Simulation summary

With ωB97X-D3(BJ), we obtain for gaseous As(SH)3⁺ (doublet, cation of: tris(sulfanyl)arsine) a centre-to-ligand As–S distance of 2.162 Å, a smallest angle subtended at arsenic by two bonded sulfur atoms of 107 deg and a maximum S–As–S valence angle of 108 deg.